Computed values

crystal; symmetry; functional; a-axis length [Å]; unit cell dimension b [Å]; length of lattice vector c [Å]; crystallographic density Dx [g/cm^3]; mean NN distance [Å]
In2ClI; Amm2; rev-vdW-DF2; 4.687; 4.676; 12.30; 4.829; 3.017